DFT results

Within HISS, cubic MnCu2Al (Fm-3m, No. 225) (in the MnNi2Al lattice) (remark: without LO-TO splitting) is found to have a highest optical phonon frequency at Γ of 308 1/cm. Within DFT (r2SCAN), orthorhombic RbKAgTiOF5 (Imm2, No. 44) (remark: without LO-TO splitting) is found to have a highest optical phonon frequency at Γ of 868 1/cm.